First-principles data

Q: What does PET-OMat-S (machine-learned potential) give for cobalt aluminum silicide (Co₂AlSi) (P4/mmm)?
A: The bulk modulus is 190 GPa.

Task: estimate the DFT (PBEsol) result for In₂Ga₂STe₃ (R3m).
Answer: bulk modulus 50 GPa

Q: What does PET-OMat-S (machine-learned potential) give for copper silicide (Cu₄Si) (I4/m)?
A: The bulk modulus is 139 GPa.

Q: What does PET-OMat-S (machine-learned potential) give for Mo₆MnFeAl₄C₄ (Cm)?
A: The bulk modulus is 177 GPa.

Q: What does DFT (PBEsol) give for ordered Zr₀.₅Ti₁.₅Mn (P4/mmm)?
A: The bulk modulus is 144 GPa.

Task: estimate the DFT (PBEsol) result for Cu₂ZnIn₂Se₄S (Cm).
Answer: bulk modulus 65 GPa

Q: What does DFT (PBEsol) give for ordered Si₀.₅Sn₀.₃₇₅Ge₀.₁₂₅ (P4̄3m)?
A: The bulk modulus is 65 GPa.

Task: estimate the r2SCAN meta-GGA result for zinc nickel oxide (Zn₃NiO₄) (Cmmm) (remark: not the ground state).
Answer: bulk modulus 199 GPa

Task: estimate the PET-MAD-S 1.6+D3(BJ) (machine-learned potential) result for MgTa₂Se₂S₂ (Pnnm).
Answer: bulk modulus 80 GPa

Task: estimate the r2SCAN meta-GGA result for CuAgB2Se4 (I-4).
Answer: bulk modulus 88 GPa

Task: estimate the MACE-MPA-0 (machine-learned potential) result for CsRbO₂Cl (Cm).
Answer: bulk modulus 15 GPa

Q: What does rVV10 give for SiBiTe₃ (R3̄)?
A: The bulk modulus is 26 GPa.